formula  theory  remark  thermochemical reaction threshold ΔE(0 K) [eV]
gas-phase EI fragmentation pathway NbOBr + e⁻ → NbO + Br⁺ + 2e⁻  r²SCAN-D4//ωB97X-D3(BJ)  not checked against measurements  15.73
the gas-phase dissociative ionization e⁻ + WCl5(OH) → WCl5 + OH⁺ + 2 e⁻  PBE0-D3(BJ)//ωB97X-D3(BJ)  not checked against measurements  15.79
electron-induced dipolar dissociation of gaseous SiOBr₂ into Br⁻ and SiOBr⁺  r²SCAN-D4//ωB97X-D3(BJ)  not checked against measurements  9.36
gas-phase ion-pair formation e⁻ + SeCl(SMe) → Se(SMe)⁺ + Cl⁻ + e⁻  CCSD(T)//ωB97X-D3(BJ)  not checked against measurements; spin-contaminated  7.25
electron-induced dipolar dissociation of gaseous TiBr₃ into Br⁻ and TiBr₂⁺  ωB97M-V//ωB97X-D3(BJ)  not checked against measurements  8.43
gas-phase dissociative ionization e⁻ + HfMe(OMe) → Hf(OMe) + CH3⁺ + 2 e⁻  B2GP-PLYP-D3(BJ)//ωB97X-D3(BJ)  not checked against measurements  12.69
gas-phase EI fragmentation pathway CoI(CO) + e⁻ → Co(CO) + I⁺ + 2e⁻  r²SCAN-D4//ωB97X-D3(BJ)  not checked against measurements; includes a large, rough spin-orbit shift  13.85
the gas-phase dissociative electron attachment e⁻ + WCl4(OH) → WCl3(OH)⁻ + Cl  r²SCAN-D4//ωB97X-D3(BJ)  not checked against measurements  1.48
dissociative electron attachment to gas-phase GaClBr yielding Cl⁻ and GaBr  r²SCAN-D4//ωB97X-D3(BJ)  not checked against measurements  -1.27
electron-induced dipolar dissociation of gaseous VI₃ into I⁻ and VI₂⁺  B2GP-PLYP-D3(BJ)//ωB97X-D3(BJ)  not checked against measurements; an electronic state is unsure; spin-contaminated  7.94
gas-phase dissociative electron attachment e⁻ + NbEtF4 → NbEtF3⁻ + F  ωB97M-V//ωB97X-D3(BJ)  not checked against measurements; a ground state's spin is unsure  4.28
gas-phase dissociative electron attachment e⁻ + SiF3(NHMe) → SiF3⁻ + NHMe  B2GP-PLYP-D3(BJ)//ωB97X-D3(BJ)  not checked against measurements  2.45